DFT results

| compound | space group | system | method | remark | polycrystalline longitudinal sound velocity [km/s] | transverse elastic wave velocity in the polycrystal [km/s] | Debye temperature from elastic constants [K] | observed |
|---|---|---|---|---|---|---|---|---|
| MnReB8 | P2/m, No. 10 | on the lattice of MnFeB8 | r2SCAN | - | 10.07 | 6.051 | 1034 | - |
| MnFe8Ni3 | Pmmm, No. 47 | - | r2SCAN | - | 6.022 | 3.250 | 475.5 | - |
| Ti3TaMn4 | Fmmm, No. 69 | - | PBEsol | - | 6.218 | 3.237 | 458.5 | - |
| Cu2ZnGaTe4 | Aem2, No. 39 | - | PBEsol | - | 3.683 | 1.793 | 201.5 | - |
| TiTaWCo | F-43m, No. 216 | - | MACE-MPA-0 (machine-learned potential) | - | 4.975 | 2.450 | 330.6 | - |
| rock-salt AgCl | Fm-3m | - | SevenNet-0 (machine-learned potential) | - | 2.817 | 0.652 | 78.97 | longitudinal speed of sound = 3.132 km/s (rock salt, 293 K, Hill average of single-crystal constants, ultrasonic pulse), transverse speed of sound = 1.194 km/s (rock salt, 295 K, Hill average of single-crystal elastic constants, ultrasonic pulse), Debye temperature = 183 K (298 K, calorimetric, fitted to room-temperature data) |
| VMn2 | Fd-3m, No. 227 | - | MACE-MPA-0 (machine-learned potential) | - | 6.312 | 3.201 | 469.9 | - |
| MnCu5 | Cmmm, No. 65 | - | PBEsol | - | 5.173 | 2.611 | 384.1 | - |
| Al | - | - | PET-OMat-S (machine-learned potential) | - | 6.408 | 3.140 | 413.1 | longitudinal speed of sound = 6.42 km/s (approximate), transverse speed of sound = 3.04 km/s (approximate), Debye temperature = 428 K (referred to 0 K) |
| WNi7 | Fm-3m, No. 225 | - | MEAM (force field) | - | 6.159 | 3.248 | 479.8 | - |
| Co2PtMn | Pmmm | - | LDA | not the ground state; doubtful | 5.909 | 3.414 | 505.4 | - |
| La3RuPb | Pm-3m, No. 221 | - | PET-OMAD-S (machine-learned potential) | - | 3.061 | 1.417 | 149.8 | - |
| HfPdPb | F-43m, No. 216 | - | MACE-MPA-0 (machine-learned potential) | - | 3.631 | 1.822 | 215.8 | - |
| Co2NiCu | P21/m, No. 11 | - | PBEsol | - | 6.088 | 3.238 | 490.2 | - |
| MnIn | P4/mmm, No. 123 | - | PBEsol | - | 4.449 | 2.536 | 331.2 | - |
| Mo3IrN | Pm-3m, No. 221 | - | PET-OMat-S (machine-learned potential) | - | 6.274 | 3.358 | 468.2 | - |
| Co7Ag | Fm-3m, No. 225 | - | MACE-MPA-0 (machine-learned potential) | - | 5.719 | 3.103 | 452.2 | - |
| Y4SnPTe2 | Imma, No. 74 | C2/m order with 62% unlike pairs | PBEsol | - | 4.588 | 2.639 | 291.1 | - |
| VPd7 | Fm-3m | - | MACE-MPA-0 (machine-learned potential) | - | 4.754 | 2.396 | 322.8 | - |
| Fe3CoNi2 | C2/m, No. 12 | - | PBEsol | - | 5.891 | 3.120 | 470.2 | - |
| NpN2 | Fm-3m | - | PET-OMat-S (machine-learned potential) | - | 5.243 | 2.598 | 380.2 | - |
| Ga3AlN3P | Ima2, No. 46 | - | MACE-MPA-0+D3(BJ) (machine-learned potential) | - | 6.304 | 3.443 | 484.5 | - |
| TiVCu | Cmmm, No. 65 | on the lattice of HfTiCu | r2SCAN | doubtful | 3.999 | 2.222 | 286.9 | - |
| Cu7Ag | Fm-3m | on the lattice of Pd7Ag | GFN1-xTB (tight binding) | - | 2.981 | 1.315 | 174.6 | - |
| ZrWMn4 | F-43m, No. 216 | - | SevenNet-l3i5 (machine-learned potential) | - | 5.135 | 1.527 | 217.6 | - |
| GaAlBAs3 | Cm, No. 8 | - | r2SCAN | - | 5.990 | 3.587 | 438.9 | - |
| PtAg3 | Pm-3m, No. 221 | - | MACE-MPA-0 (machine-learned potential) | - | 3.636 | 1.759 | 227.8 | - |
| Fr2KAlCl6 | Fm-3m | - | PET-MAD-S 1.6 (machine-learned potential) | - | 3.124 | 1.728 | 183.5 | - |
| Al3GaN3P | P1, No. 1 | - | PET-MAD-S 1.6 (machine-learned potential) | - | 8.660 | 4.897 | 696.1 | - |
| TiAlCo2 | P4/mmm, No. 123 | - | PBEsol | - | 6.880 | 3.733 | 542.7 | - |
| CaLa2O4 | Fd-3m, No. 227 | - | SevenNet-0 (machine-learned potential) | - | 5.319 | 2.617 | 328.9 | - |
| Si4AsN3O2 | Cc | P1 order with 31% unlike pairs | PBEsol | - | 8.014 | 4.762 | 662.5 | - |